Simulation summary

Fe-Co compound Fe2Co5 (C2/m), (100)-oriented surface, 7.9 Å film; MACE-MPA-0 (machine-learned potential); surface energy σ 2.6 J m-2
Hf4ZrC5 (C2/m); PET-OMAD-S (machine-learned potential); mean atomic volume 12 Å3/atom
(11-20)-oriented GaCuSSe surface (P3m1), 7.7 Å film; GGA-PBE; EA 4.4 eV
1T-hafnium disulphide, two-dimensional (2D) nanosheet, 3 layers; GGA-PBE; effective mass of electrons 0.46 m_e